Calculated properties

Q: What does DFT (LDA) give for ZnHgSeTe (R3m) (remark: without LO-TO splitting)?
A: The highest zone-center phonon frequency is 182 cm-1.

Task: estimate the r2SCAN+D3(BJ) result for Ga₂In₆Te₃Se₅ (Pm) (-2% biaxial strain in the (001) plane).
Answer: longest distance from Ga to its first shell of neighbours 2.639 Å and strain normal to the (001) plane 1.388 %